DFT results

At the PBEsol level, V₃Ag intermetallic [Pm3̄n] shows a DOS near E_F (about ±0.2 eV) of 1.585 states/eV per atom, a spin polarization ratio near the Fermi energy of 15.57 %, a shear modulus (VRH average) of 60.36 GPa, a VRH Young's modulus of 163.6 GPa, a stiffness matrix element C11 of 321.1 GPa and a stiffness matrix element C12 of 121.1 GPa.

At the LDA (VWN) level, CaCuAgIn intermetallic [F4̄3m] shows a DOS near E_F (about ±0.2 eV) of 0.452 states/eV per atom and a Fermi-surface average of v_F of 7.753 10⁵ m/s.

At the HSE06 level, NiPdIn₄ intermetallic [P4/mmm] shows a DOS near E_F (about ±0.2 eV) of 0.353 states/eV per atom.

According to mBEEF, Cu3ZnN [Pm-3m] has a DOS near E_F (about ±0.2 eV) of 0.410 states/eV per atom.